Computed values

r2SCAN meta-GGA gives WTiSi2 (Pmn21) (under biaxial strain of -1.2% in the (010) plane) an a of 3.934 Å, a b-axis lattice constant of 6.096 Å, a c lattice constant of 4.756 Å, a volumetric mass density of 8.381 g/cc, an average nearest-neighbor distance of 2.483 Å and a shortest W nearest-neighbour distance of 2.476 Å.